Formula; Symmetry; Theory; Increase in the most magnetic element's local moment at the surface [μ_B]
CuMnS2; Cm; the study of a magnetic slab (r2SCAN); -0.07